DFT results

DFT (r2SCAN) gives the (001) face of TiAl12 (Im-3) (slab thickness = 7.6 Å) an avg. NN distance rNN of 2.694 Å, a z_max − z_min of the slab's atomic positions of 6.255 Å and a minimum nearest-neighbour distance of 2.633 Å.
DFT (r2SCAN) predicts that the (100) surface of Co5Pt4Ni4 (I4/m) (9.2 Å film) has an avg. NN distance rNN of 2.449 Å, a z_max − z_min of the slab's atomic positions of 8.834 Å and a minimum nearest-neighbour distance of 2.370 Å.
hybrid DFT (HSE06) gives the (010) face of GaAl2Sb3 (Cc) (slab thickness = 6.5 Å) an avg. NN distance rNN of 2.654 Å, a z_max − z_min of the slab's atomic positions of 4.851 Å and a minimum nearest-neighbour distance of 2.640 Å.
DFT (PBEsol) gives the (11-20) surface of hexagonal Gd2O3 (P-3m1) (5.6 Å film) an avg. NN distance rNN of 2.201 Å, a z_max − z_min of the slab's atomic positions of 3.927 Å and a minimum nearest-neighbour distance of 2.117 Å.